Simulation summary

r2SCAN gives C on O's site next to P on Si's site in α-quartz SiO2 (P3221) (in its lowest form at each charge) (remark: not checked against measurements) a defect relaxation volume in charge state +1 at EF = E_VBM of -0.2 Å3 and a relaxation volume in charge state +1 with the Fermi level at the conduction band minimum of 14.7 Å3.

DD-r²SCAN gives a complex of an Y dopant on an Al site and an Y dopant on an Al site in corundum (aluminum(III) oxide) (minimum-energy configuration at every charge state) (remark: not checked against measurements) a defect relaxation volume in charge state -1 at EF = E_VBM of 28.7 Å3 and a relaxation volume in charge state -1 with the Fermi level at the conduction band minimum of 20.6 Å3.

r2SCAN predicts that a complex of a N dopant on an O site and H at an interstitial site in bixbyite scandium sesquioxide (minimum-energy configuration at every charge state) (remark: the pair may not be bound; not checked against measurements) has a defect relaxation volume in charge state -2 at EF = E_VBM of 7.4 Å3, a relaxation volume in charge state -2 with the Fermi level at the conduction band minimum of 4.7 Å3, a (dE_f/dε_∥)_min over orientations, (001) biaxial strain, tension positive, q = -2, EF = E_VBM of -96 meV/%, a max. slope of formation energy vs. (001) biaxial tensile strain across orientational variants of the defect, q = -2, EF = VBM of -91 meV/%, a lowest slope of formation energy vs. tensile strain among defect orientations, uniaxial stress along [110], charge -2, Fermi level at the valence band maximum of -54 meV/% and a max. dE_f/dε over orientations (uniaxial stress ∥ [110], tensile ε > 0, q = -2, EF = E_VBM) of -16 meV/%.

r2SCAN gives a complex of an Al dopant on a Zn site and H at an interstitial site in cubic zinc monosulfide (minimum-energy configuration at every charge state) (remark: the pair may not be bound; not checked against measurements) a defect relaxation volume in charge state +2 at EF = E_VBM of 19.0 Å3, a relaxation volume in charge state +2 with the Fermi level at the conduction band minimum of 37.8 Å3, a (dE_f/dε_∥)_min over orientations, (001) biaxial strain, tension positive, q = +2, EF = E_VBM of -86 meV/%, a max. slope of formation energy vs. (001) biaxial tensile strain across orientational variants of the defect, q = +2, EF = VBM of -70 meV/%, a lowest slope of formation energy vs. tensile strain among defect orientations, uniaxial stress along [110], charge +2, Fermi level at the valence band maximum of -58 meV/% and a max. dE_f/dε over orientations (uniaxial stress ∥ [110], tensile ε > 0, q = +2, EF = E_VBM) of -30 meV/%.

r2SCAN predicts that a complex of a Hf dopant on a La site and a Zr dopant on a La site in hexagonal lanthanum sesquioxide (minimum-energy configuration at every charge state) (remark: not checked against measurements) has a defect relaxation volume in charge state +2 at EF = E_VBM of -9.0 Å3, a relaxation volume in charge state +2 with the Fermi level at the conduction band minimum of -8.4 Å3, a sensitivity of the defect formation energy to biaxial tensile strain in the (001) plane, charge state +2, electron chemical potential at the VBM of 322 meV/%, a lowest slope of formation energy vs. tensile strain among defect orientations, uniaxial stress along [100], charge +2, Fermi level at the valence band maximum of 9 meV/% and a max. dE_f/dε over orientations (uniaxial stress ∥ [100], tensile ε > 0, q = +2, EF = E_VBM) of 88 meV/%.

HSE06 gives W at an interstitial site in ZrSiO4 (zirconium(IV) silicate) (I41/amd, no. 141) (at the energy minimum of the migration path) (remark: not checked against measurements) a defect relaxation volume in charge state +2 at EF = E_VBM of 13.8 Å3 and a relaxation volume in charge state +2 with the Fermi level at the conduction band minimum of 22.6 Å3.

HSE06 gives Al on Zn's site next to a vacancy of Zn in zinc-blende ZnSe (F-43m) (in its lowest form at each charge) (remark: not checked against measurements) an Ω_rel at q = 0 of -7.9 Å3, a min. slope of formation energy vs. (001) biaxial tensile strain across orientational variants of the defect, charge 0 of 7 meV/%, an upper bound over defect orientations of the formation energy change per unit tensile biaxial strain in the (001) plane, defect charge 0 of 35 meV/%, a rate of change of the formation energy with uniaxial-stress tensile strain along [110], q = 0, lowest value over orientations of 1 meV/% and a strain sensitivity of the defect formation energy under [110] uniaxial tensile stress, signed maximum over orientations (q = 0) of 31 meV/%.

DD-r²SCAN predicts that a complex of a Ge dopant on an Y site and a Hf dopant on an Y site in cubic yttrium sesquioxide (minimum-energy configuration at every charge state) (remark: not checked against measurements) has a defect relaxation volume in charge state -2 at EF = E_VBM of 4.2 Å3, a relaxation volume in charge state -2 with the Fermi level at the conduction band minimum of -5.2 Å3, a (dE_f/dε_∥)_min over orientations, (001) biaxial strain, tension positive, q = -2, EF = E_VBM of -112 meV/%, a max. slope of formation energy vs. (001) biaxial tensile strain across orientational variants of the defect, q = -2, EF = VBM of 8 meV/%, a lowest slope of formation energy vs. tensile strain among defect orientations, uniaxial stress along [110], charge -2, Fermi level at the valence band maximum of -58 meV/% and a max. dE_f/dε over orientations (uniaxial stress ∥ [110], tensile ε > 0, q = -2, EF = E_VBM) of 60 meV/%.

RPBE predicts that substitutional Nb in bcc elemental iron (remark: this method missed its lab check) has a trace of the relaxation volume tensor of 8.2 Å3, a strain derivative of the formation energy under tensile biaxial strain in the (110) plane of -101 meV/% and a slope of defect formation energy vs. axial tensile strain, uniaxial stress in the [100] direction of -27 meV/%.

DD-r²SCAN gives a complex of a Mg dopant on a Si site and a Mg dopant on a Si site in 4H-carborundum (P63mc, no. 186) (minimum-energy configuration at every charge state) (remark: the spin is unsure; not checked against measurements) a defect relaxation volume in charge state -1 at EF = E_VBM of 15.2 Å3, a relaxation volume in charge state -1 with the Fermi level at the conduction band minimum of 14.7 Å3, a sensitivity of the defect formation energy to biaxial tensile strain in the (001) plane, charge state -1, electron chemical potential at the VBM of -394 meV/%, a lowest slope of formation energy vs. tensile strain among defect orientations, uniaxial stress along [100], charge -1, Fermi level at the valence band maximum of -178 meV/% and a max. dE_f/dε over orientations (uniaxial stress ∥ [100], tensile ε > 0, q = -1, EF = E_VBM) of -137 meV/%.

DD-r²SCAN gives a complex of substitutional S and substitutional S in Si (elemental silicon) (minimum-energy configuration at every charge state) a defect relaxation volume in charge state +1 at EF = E_VBM of -0.2 Å3, a relaxation volume in charge state +1 with the Fermi level at the conduction band minimum of -2.9 Å3, a sensitivity of the defect formation energy to biaxial tensile strain in the (001) plane, charge state +1, electron chemical potential at the VBM of 2 meV/%, a lowest slope of formation energy vs. tensile strain among defect orientations, uniaxial stress along [110], charge +1, Fermi level at the valence band maximum of -47 meV/% and a max. dE_f/dε over orientations (uniaxial stress ∥ [110], tensile ε > 0, q = +1, EF = E_VBM) of 48 meV/%.

r2SCAN predicts that a complex of a Sc dopant on a Mg site and a Sc dopant on a Mg site in MgO (magnesium monoxide) (minimum-energy configuration at every charge state) (remark: not checked against measurements) has a defect relaxation volume in charge state +1 at EF = E_VBM of 9.9 Å3 and a relaxation volume in charge state +1 with the Fermi level at the conduction band minimum of 19.7 Å3.